Calculated properties

compound, symmetry, case, functional, remark, result
SrCoSeO6, P312, "(11-20) surface, 7.3 Å film", r2SCAN+rVV10, doubtful: it includes the strain energy of another functional's geometry, surface energy 0.94 J/m2
Sb₂S₃, -, free-standing 2D crystal, r2SCAN meta-GGA, -, VBM depth below vacuum 5.67 eV
VSn, "P6/mmm, #191", "(101̄1) surface, 7.6 Å thin film", r2SCAN meta-GGA, -, WF 4.49 eV
Ba₂SiS₄, "Ama2, #40", -, r2SCAN meta-GGA, -, a 10.15 angstrom; unit-cell parameter b 10.66 angstrom; unit-cell edge length c 7.409 angstrom
Cs4Ca2Cl4I3Br, Amm2, -, HSE06 hybrid DFT, -, heat of formation -2.15 eV atom⁻¹
ordered Cd₀.₇₅Zn₀.₂₅Se₀.₂₅Te₀.₇₅, "Pmm2, #25", "Bi_Te center (next to 3 Cd and 1 Zn), 1/12 substitution", r2SCAN+D3(BJ), -, total spin moment per cell 1 μ_B; maximum site-projected spin moment 0.199 μ_B
L12 FePd₃, -, "Mn_Fe center, 1/8 substitution", PBEsol+DMFT, -, largest long-lived d-shell local moment in the paramagnetic state 4.075 μ_B; largest instantaneous d-electron local moment 4.157 μ_B
HfPdCuSi₂, "I4̄m2, #119", "(100) surface, 3.8 Å thin film", DFT-LDA, doubtful: it includes the strain energy of another functional's geometry, surface energy 2.25 J/m2
Nb₇Ir₆, "R3̄m, #166", "(101̄1) surface, 4.5 Å thin film", HSE06 hybrid DFT, doubtful: it includes the strain energy of another functional's geometry, surface energy 2.89 J/m2
Yb2MnS4, I41/amd, -, SCAN+rVV10, 4f moments left out, density of states within about 0.4 eV of the Fermi energy 0.001 states/eV per atom; maximum site-projected spin moment 4.368 μ_B
K2CdSnS4, I-4, "(100) surface, 10.9 Å film", DFT-LDA, -, VBM depth below vacuum 5.56 eV
rutile MoO₂, -, "(110) surface, 13.9 Å thin film", r2SCAN meta-GGA, -, density of states within about 0.2 eV of the Fermi energy 0.430 states/eV per atom